When a 2D slab of MoSe₂ (molybdenum diselenide) (+1.5% in-plane biaxial strain) is calculated with Stillinger-Weber (force field) (remark: without LO-TO splitting), the highest phonon wavenumber at q = 0 (without LO–TO splitting) is 404 cm-1.